Calculated properties

Ni2InGaO5 (P-1, no. 2) by r²SCAN+U => mass per unit volume 6.54 g cm⁻³, decomposition energy (negative if stable) 80 meV atom⁻¹
Mn2PN3 (Cmc21, no. 36) by DFT-r2SCAN => maximum local moment m_max 3.78 Bohr magnetons, saturation magnetic polarisation J_s 0.00 T
FePdSnGeS4 (P63mc, no. 186) by r²SCAN+rVV10 => total magnetic moment per atom 0.0 Bohr magnetons per atom
Cu3SnS4 (Pmn21, no. 31) by r²SCAN+rVV10 => total magnetic moment per atom 0.0 Bohr magnetons per atom
ZrTi2O5 (C2/m, no. 12) by r²SCAN+U => total magnetic moment per atom 0.0 Bohr magnetons per atom
Ra2PtO2 (I4/mmm, no. 139) by DFT-r2SCAN => V/N 22 Å^3/atom
CaMgGe2 (Pnma, no. 62) by DFT-r2SCAN => mass per unit volume 3.90 g cm⁻³, decomposition energy (negative if stable) 43 meV atom⁻¹, cohesive energy 3.38 eV per atom, D(E_F) 0.15 per eV per atom
Cu3AsP (R-3m, no. 166) by r²SCAN+rVV10 => V/N 14 Å^3/atom
cesium hexachloromolybdate(IV) (Cs2MoCl6) (Fm-3m, no. 225) by r²SCAN+U+rVV10 (remark: the magnetic order is undecided) => total magnetic moment per atom 0.2 Bohr magnetons per atom
MoMn2C (C2221, no. 20) by DFT-r2SCAN => maximum local moment m_max 2.71 Bohr magnetons, saturation magnetic polarisation J_s 1.26 T, absolute value of the spin polarization at E_F 4 %, energy of the lowest non-ferromagnetic order relative to the ferromagnetic state 65 meV per magnetic atom
Ag3RuCl6 (R-3, no. 148) by r²SCAN+rVV10 => formation energy -0.7 eV per atom
SrNi6PtAl6O18 (R-3, no. 148) by DFT-HSE06 => maximum local moment m_max 1.67 Bohr magnetons, saturation magnetic polarisation J_s 0.00 T, energy of the lowest non-ferromagnetic order relative to the ferromagnetic state -37 meV per magnetic atom
Mo3CoP4 (P-6m2, no. 187) by r²SCAN+rVV10 => mass per unit volume 7.15 g cm⁻³, decomposition energy (negative if stable) 3 meV atom⁻¹, cohesive energy 5.33 eV per atom, D(E_F) 0.41 per eV per atom
Cu3HfO5 (P-1, no. 2) by DFT-r2SCAN => total magnetic moment per atom 0.0 Bohr magnetons per atom
LiSc2CuGaH (P4/nmm, no. 129) by DFT-r2SCAN => mass per unit volume 4.30 g cm⁻³, decomposition energy (negative if stable) 39 meV atom⁻¹, cohesive energy 3.58 eV per atom, D(E_F) 0.29 per eV per atom
ZrGaSi2 (Cmcm, no. 63) by DFT-r2SCAN => V/N 17 Å^3/atom
Li2Cu3O4 (C2/m, no. 12) by r²SCAN+U => maximum local moment m_max 0.65 Bohr magnetons, saturation magnetic polarisation J_s 0.00 T, energy of the lowest non-ferromagnetic order relative to the ferromagnetic state -23 meV per magnetic atom
Ni2Pd3 (R-3m, no. 166) by DFT-PBEsol => bulk modulus K 208 GPa
Ag2RhSiSe5 (P-1, no. 2) by r²SCAN+rVV10 => calculated smallest direct band-gap energy E_g,dir 0.48 eV
KV2O5 (P4/n, no. 85) by r²SCAN+U => calculated smallest direct band-gap energy E_g,dir 1.86 eV
Al4As2Se3 (Cmc21, no. 36) by r²SCAN+rVV10 => total magnetic moment per atom 0.0 Bohr magnetons per atom
Cr2Ge (P4/nmm, no. 129) by DFT-r2SCAN => calculated energy band gap 0.0 eV
V2SiSe5 (P-1) by r²SCAN+rVV10 => formation energy -0.8 eV per atom
Ag3BiCl7 (Cm, no. 8) by DFT-HSE06 => calculated energy band gap 0.6 eV